Calculated properties

a mean-field microkinetic model on rev-vdW-DF2 (worse than guessing on published processes) run on Rh thermal ALD on Rh(111) with RhH(PF₃)₄ as the precursor and O₃ as the co-reactant, doses: 10 Pa for 2 s then 100 Pa for 10 s, with 5 s purges (remark: this model missed its lab check; unlimited, CVD-like growth from an endless supply of gas; not yet steady) finished: net number of Rh atoms deposited per unit area per cycle at 100 °C = 2.8 atoms/nm²